bismuth aluminum selenide BiAlSe2 (space group R-3m, No. 166) by r2SCAN+rVV10 → magnetic moment 0.00 μB/atom
CdGa25P25S (space group R3, No. 146) by r2SCANh → magnetic moment 0.00 μB/atom